First-principles data

shorted FeCAP made of (001)-oriented Pca21 ZrO2 and Mo(110) electrodes, 8 cation planes thick, bcc Mo strained to fit the film, abrupt single-domain model, polarization counted from cubic fluorite, with 1/2 O added and 1/2 H added for each outermost cation at its top interface, at the top electrode; PBEsol on r²SCAN+rVV10 geometries (remark: the same calculation in r2SCAN+rVV10 missed its lab check; includes any change in the interface's bonding); ΔΦ_B for electrons (P away from electrode − P toward electrode): -0.10 eV
Mg-doped monoclinic Hf0.5Zr0.5O2 (P21/c) with 3.12% of cation sites doped, charge-compensating O vacancies on 1.56% of O sites and uncompensated O vacancies on a further 1.56%, stress-free, Zr16Hf15MgO62 SQS supercell, one configuration; r2SCAN (remark: not checked against measurements); mean static dielectric constant at fixed strain: 18.6; ⟨ε_∞⟩: 4.80; smallest eigenvalue of the static ε_r tensor at zero strain change: 15.6; median principal value of the static relative permittivity tensor, constant strain: 19.4; maximum principal value of the clamped static dielectric tensor (constant strain): 20.9
water-induced Sn–O bond scission in aqueous Sn(OH)F2-OSn(OH)3 (a molecular model of SnO2), +3 explicit H2O, pure H2O, hydrolysis; ωB97M-V/C-PCM//B3LYP-D4 (remark: this method missed its lab check; the change with temperature is unreliable; the metal has fewer neighbors than in many solids, so may react far more easily than its film; the metal may hold too few waters; ωB97M-V's barriers on metals are below measured ones; forms with a further bridge, which can be much lower, were left out); log10 of the reaction rate per bond in 1/s from the Eyring equation for pure water at 80 °C: 4.9; log10 of the reaction rate per bond in 1/s from the Eyring equation for pure water at 160 °C: 6.4
a-InGaZnO4 (6.9 OH/nm²), band of the O-H stretch of weakly hydrogen-bonded OH bonded to Ga (one mode per cell) at the reacting site before the step O-GaMe2* + H2O → O-GaMe(OH)* + CH4 (earlier: GaMe3 binds at O-H and loses Me as CH4), simulation cell of 1.2 nm²; rev-vdW-DF2 (remark: not checked against measurements; one small patch, and a learned potential made the glass); infrared intensity I_⊥ (per cell, field perpendicular to the surface plane): 3.6 km/mol
α-germanium, As(Ge)-C(Ge) pair, total spin moment of 0 μB in the +1 charge state and 1 μB in the 0 charge state; r2SCAN (remark: a lower electronic state was found; the pair isn't bound at some charges; such barriers missed their lab check, and real ones can be far lower); classical barrier for hole capture at charge state 0 (configuration-coordinate diagram): 0.10 eV
F-43m GaP with [C_P] = 1.5×10²¹ cm⁻³ (6.25% of P sites), non-SOC calculation, ordered array of neutral impurities, host at its undoped r2SCAN lattice constants; LAK on r²SCAN geometries (remark: the same calculation in HSE06 missed its lab check); computed ΔE_g on doping (host-like band edges): 0.004 eV
an extra Pt atom in amorphous Ir45Ta55, relaxed from the largest voids, mean over sites; PBEsol on r²SCAN geometries (remark: the same calculation in r2SCAN missed its lab check; a learned potential made the glass; single hops understate the barrier to diffusion); lowest hopping barrier (single jump): 1.41 eV
rhombohedral barium titanium oxide (space group R3m), Mn(Ti) defect; r2SCAN; local magnetic moment on the Mn atom in charge state +1, within its PAW sphere: 2.12 μ_B; local magnetic moment on the Mn atom in charge state 0, within its PAW sphere: 2.78 μ_B; local magnetic moment on the Mn atom in charge state -1, within its PAW sphere: 3.65 μ_B; local magnetic moment on the Mn atom in charge state -2, within its PAW sphere: 4.41 μ_B
zinc-blende gallium(III) arsenide (space group F-43m), Zn(Ga)-Li(i) pair, C2v-symmetric defect, net charge 0; PBEsol at r²SCAN's lattice; mean bond length d_Li–As from the defect Li to its 4 nearest As atoms (64-atom host supercell, 1×1×1 k-mesh): 2.501 Å
amorphous gallium-zinc oxide (1:1 Ga:Zn), O atom (bonded to 2 Ga and 1 Zn; 3.12 Å from the defect) at an O vacancy holding two H (charge 0; as two H on metals; the missing O was bonded to 2 Ga and 1 Zn; nearest metals Ga at 1.7 Å, Ga at 2.0 Å, Zn at 2.4 Å, Zn at 3.0 Å and Zn at 3.3 Å); HSE06 on r²SCAN geometries (remark: such values missed their lab check; a learned potential made the glass); C_Q(¹⁷O): 5.39 MHz
bond cleavage in (CH3)3CNH2* yielding (CH3)3CNH* and H* on the (110) facet of Mo after preadsorption of 2.3 C5H4Et per nm², A = 1.75 nm²; rev-vdW-DF2 (remark: this method missed its lab check on clean surfaces' barriers; any barrier to entering the layer is left out); saddle-point energy with respect to the gaseous reactant: 0.00 eV
O vacancy with added Cl near the interface of amorphous Al2O3 on ZnO(11-20), distance from interface 1 into the amorphous Al2O3: 0.5 Å; HSE06 (remark: one site in one model; a lower structure may be missing; not checked against measurements); Cl binding energy E_b (free-atom reference, E_F at the ZnO VBM, positive = bound): -0.53 eV; binding energy with respect to free atomic chlorine for a mid-gap Fermi level in ZnO (positive means favourable): 0.73 eV; E_b vs. free Cl atom (E_F = E_c of ZnO, > 0 if bound): 1.99 eV